We ran r2SCAN+rVV10, from the Fermi surface on Y2Zn2Te [#187] and found that its directionally averaged Drude plasma energy is 2.90 eV.
When BaSrLuBiO6 [#7] (gap: HSE06, wavelength: 302, thickness: 500) is calculated with r2SCAN with independent particles and HSE06's gap, at long wavelengths, the n(0) (IPA) is 2.05 and the zero-frequency birefringence at the independent-particle level is 0.011.
We ran r2SCAN meta-GGA on TiFe2B4 [Immm] and found that its average volume per atom is 8.3 Å3/atom.
We ran r2SCAN meta-GGA on Au5ZnGa [#63] and found that its net spin moment is 0.00 μB per atom.